Crystal; Case; Functional; Remark; Result
carbon-doped oxide (SiCOH) with one CH3 per Si (amorphous Si22C22O33H66 model); reaction Si-O + H2 → Si-H + H-O of one molecule with one Si-O bond, single site chosen for a low-energy transition state: bond length 1.64 Å, Si under attack with 2 O and 2 C neighbors, departing O with 2 Si neighbors and a bond angle of 137°; PBE0-D3(BJ) on r2SCAN+rVV10 geometries; "barely checked against measurements; the glass is a bond-switching model; probably about 0.2 eV too low, to judge by coupled cluster on molecules"; "transition-state energy (relative to the free gas and the empty glass) 2.42 eV; activation barrier (from the molecule's lowest state beside the bond) 2.45 eV"
amorphous SiO2 surface with OH at an areal density of 4.1 nm⁻²; "Si atom (in C2H6Si; bonded to 2 C, and to 2 O of the surface) of the adsorbed product of the step O-H* + O-SiMe2(NMe2)* → (O)2SiMe2* + HNMe2 (earlier: SiMe2(NMe2)2 binds at O-H and loses NMe2 as HNMe2), coverage = 0.69/nm2"; PBEsol ΔSCF on r2SCAN+rVV10 geometries; "its lab check passed, but had no case like this; one small patch, and a learned potential made the glass; the surface is metastable, as it has a lower form; the product may have lower forms"; "core-level Si 2p3/2 binding energy (from the vacuum level of the adsorbate-free surface, calibrated to one measured line) 107.54 eV; core-level Si 2p3/2 binding-energy shift (relative to the substrate's own line) -1.05 eV"
L12 scandium trialuminide; Y incorporated on the Sc sublattice; PBEsol; not checked against measurements; isotropic principal value of the elastic dipole (positive if it expands the crystal) 4.4 eV
amorphous InGaZnO4 (cooled at 270 K/ps); "Ga atom (bonded to 5 O; 3.64 Å from the defect) at an O vacancy (charge +2; the missing O was bonded to 2 In and 2 Zn; nearest metals Zn at 1.6 Å, Zn at 1.9 Å, In at 2.5 Å, In at 2.6 Å and Ga at 3.0 Å)"; LAK on r2SCAN geometries; "such values missed their lab check; a learned potential made the glass; includes a lasting rearrangement of the glass"; quadrupole coupling C_Q of ⁷¹Ga -15.0 MHz
La- and H-doped o-ZrO2 (Pca2₁), La on 6.25% of cation sites and H on 3.12% of anion sites; fully relaxed, one Zr30La2O62H2 special quasirandom structure (SQS), single-domain, x_1 along the long axis and x_3 along P, with P referenced to fluorite; LDA; not checked against measurements; "piezoelectric constant d33 -3.9 pm/V; piezoelectric constant d31 -0.8 pm/V; piezoelectric constant d32 -2.7 pm/V; piezoelectric constant d15 -2.0 pm/V; piezoelectric constant d24 8.1 pm/V; piezoelectric constant d33,f of a clamped film (along c) -5.14 pm/V"
Sc at the fcc Cu Σ9 (221)[1-10] symmetric tilt GB; Γ = 1/0.77 atoms/nm²; PBEsol; the same calculation in r2SCAN missed its lab check; segregation energy from a substitutional site in bulk Cu (negative if bound) (most stable site) -0.62 eV
AlH(hfac)/Ru(0001); hfac: hexafluoroacetylacetonate; RPBE//rev-vdW-DF2; the same calculation in rev-vdW-DF2 missed its lab check; formation energy (against Al(s), H2O(g), CH4(g), HF(g) and H2(g)) 9.45 eV
benzaldehyde adsorbed on Si(100)-(2×1), with one OH and one H on each dimer, and every OH on the same side of the row; coverage 0.85 per nm², intact; HSE06-D3//r2SCAN+rVV10; "not checked against measurements; at best metastable, as a reacted form is lower in r2SCAN+rVV10"; adsorption energy (negative if bound) -0.92 eV
one N2 molecule on free-standing nanoporous graphene (one C6 ring removed, 6 edge atoms each passivated by one H); in the physisorbed state; r2SCAN+rVV10; -; "distance of its centre of mass from the sheet's mid-plane 2.64 Å; lateral distance of its centre of mass from the defect's centre 0.61 Å; acute angle between the molecule's axis and the sheet's normal 32 degrees; Bader charge of the molecule 0.00 e; shortest distance from the molecule's N to the sheet's H 2.79 Å; N-N bond length in the molecule 1.098 Å"
a free-standing (010) film of 6 cation layers cut from polar orthorhombic (Pca21) HfO2; polar axis c, with 1 × (O replaced by NH) on each face per 26 Å² cell; r2SCAN+rVV10; not checked against measurements; "effective coordination number in cation layer 1 (counted from the surface, mean of both faces) 5.1; effective coordination number in cation layer 2 (counted from the surface, mean of both faces) 6.1; effective coordination number in cation layer 3 (counted from the surface, mean of both faces) 6.8"
the gas-phase dissociative ionization e⁻ + ZrCl2(NEt2) → ZrCl(NEt2) + Cl⁺ + 2 e⁻; -; r2SCAN-D4//ωB97X-D3(BJ); "not checked against measurements; a ground state's spin is unsure"; thermochemical threshold energy at 0 K 18.41 eV
rock-salt magnesium oxide; S incorporated on the O sublattice, spin state with total moment 0 μB for defect charge +4 and 1 μB for defect charge +3; DD-r2SCAN; "one charge is never the lowest (negative U); an unsure charge correction"; "mass-weighted displacement ΔQ between the charge states (+4/+3) 7.61 amu^½ Å; largest displacement of an atom between the charge states (+4/+3) 0.99 Å"